Calculated properties

CH3CO(ads) → CH3(ads) + CO(ads) on Mo(321) by harmonic transition-state theory on r2SCAN+rVV10//rev-vdW-DF2 (remark: the same calculation in rev-vdW-DF2 missed its lab check on barriers) → decadic logarithm of the forward rate coefficient in s⁻¹ at 200 °C -0.4, decadic logarithm of the forward rate coefficient in s⁻¹ at 300 °C 2.0, decadic logarithm of the forward rate coefficient in s⁻¹ at 400 °C 3.8, 300 °C reverse rate constant per site at unit coverages, log10(k/s⁻¹) -3.8
CHCO(ads) → CH(ads) + CO(ads) on Ru(10-15) by harmonic transition-state theory on RPBE//rev-vdW-DF2 → decadic logarithm of the forward rate coefficient in s⁻¹ at 200 °C 11.2, decadic logarithm of the forward rate coefficient in s⁻¹ at 300 °C 11.6, decadic logarithm of the forward rate coefficient in s⁻¹ at 400 °C 12.0, 300 °C reverse rate constant per site at unit coverages, log10(k/s⁻¹) 5.2
CCCCC(ads) → CCC(ads) + C2(ads) on Ir(111) by harmonic transition-state theory on optB88-vdW//rev-vdW-DF2 (remark: the same calculation in rev-vdW-DF2 missed its lab check on barriers) → decadic logarithm of the forward rate coefficient in s⁻¹ at 200 °C -6.1, decadic logarithm of the forward rate coefficient in s⁻¹ at 300 °C -2.9, decadic logarithm of the forward rate coefficient in s⁻¹ at 400 °C -0.6, 300 °C reverse rate constant per site at unit coverages, log10(k/s⁻¹) 2.3
MoO2Cl2(ads) → MoOCl2(ads) + O(ads) on tetragonal MoSi2(112) (Si termination, O precoverage 7.3 nm⁻²), surface cell area 1.24 nm² by harmonic transition-state theory on rev-vdW-DF2 (remark: this method missed its lab check on clean surfaces' barriers; the surface itself rearranges; an adsorbed state may be short-lived; it may split as it lands; the layer has a lower arrangement that the search missed; may include a further rebuilding of the surface; only an estimate, as no saddle converged; may be too fast, as any rise to the separated fragments isn't counted) → decadic logarithm of the forward rate coefficient in s⁻¹ at 200 °C 10.1, decadic logarithm of the forward rate coefficient in s⁻¹ at 300 °C 10.6, decadic logarithm of the forward rate coefficient in s⁻¹ at 400 °C 10.9